Computed values

Within DFT (r2SCAN), Cs2Li2Ge in P-3m1 is found to have a D_calc of 2.66 g cm⁻³, a signed distance to the hull of all other phases (positive above) of 91 meV atom⁻¹, a cohesive energy of 1.83 eV per atom and a total density of states (TDOS) at E_F of 0.55 per eV per atom.

ClFeO₃Pb₂ in P2/m, #10 was studied in PBE+U, where its D_calc equals 6.91 g cm⁻³.

KLi6SbO6 in R-3m was studied in DFT (PBE), where its D_calc equals 3.42 g cm⁻³ and its cohesive energy equals 4.13 eV per atom.

LuY2Ni3Pb3 in Amm2 was studied in DFT (r2SCAN), where its D_calc equals 10.37 g cm⁻³, its signed distance to the hull of all other phases (positive above) equals 37 meV atom⁻¹, its cohesive energy equals 4.36 eV per atom and its total density of states (TDOS) at E_F equals 0.41 per eV per atom.

Within r²SCAN+U, F₅NNa₃V in P1̄, #2 is found to have a D_calc of 2.76 g cm⁻³ and a signed distance to the hull of all other phases (positive above) of 65 meV atom⁻¹.

Within r²SCAN+U, Ba3Y2Fe3O12 in P1 is found to have a D_calc of 5.62 g cm⁻³ and a signed distance to the hull of all other phases (positive above) of 71 meV atom⁻¹.

B₁₂Lu in Fm3̄m, #225 was studied in DFT (PBE), where its D_calc equals 4.89 g cm⁻³, its signed distance to the hull of all other phases (positive above) equals -33 meV atom⁻¹, its cohesive energy equals 6.33 eV per atom and its total density of states (TDOS) at E_F equals 0.08 per eV per atom. In experiments on it, the density is 4.866 g/cm³ (X-ray density).

bcc Te was studied in DFT (PBE), where its D_calc equals 7.42 g cm⁻³, its signed distance to the hull of all other phases (positive above) equals 312 meV atom⁻¹, its cohesive energy equals 2.10 eV per atom and its total density of states (TDOS) at E_F equals 0.81 per eV per atom. Measurements on Te (P3121) find a cohesive energy of 46 kcal/mol (298 K). Measurements on Te (rhombic) find a density of 6.24 g/cm³ (293 K).

FeNa₂OS in P4/mmm, #123 was studied in DFT (r2SCAN), where its D_calc equals 3.27 g cm⁻³, its signed distance to the hull of all other phases (positive above) equals 221 meV atom⁻¹ and its cohesive energy equals 3.67 eV per atom.

Within DFT (r2SCAN), RuIrCu2Zn4 in Amm2 is found to have a D_calc of 10.93 g cm⁻³, a signed distance to the hull of all other phases (positive above) of 23 meV atom⁻¹, a cohesive energy of 3.53 eV per atom and a total density of states (TDOS) at E_F of 0.33 per eV per atom.

Within DFT (r2SCAN), Na2InSb in Fm-3m is found to have a D_calc of 4.44 g cm⁻³, a signed distance to the hull of all other phases (positive above) of 120 meV atom⁻¹ and a cohesive energy of 2.12 eV per atom.

Within DFT (r2SCAN), RbIO4 in I41/a is found to have a D_calc of 4.01 g cm⁻³, a signed distance to the hull of all other phases (positive above) of 93 meV atom⁻¹ and a cohesive energy of 2.98 eV per atom. In experiments on it, the density is 3.918 g/cm³ (tetragonal H0_4).